{"formula": "CaSc2FeS6", "sg": "R-3", "xc": "r2SCAN", "enthalpy of formation [eV atom⁻¹]": -1.50}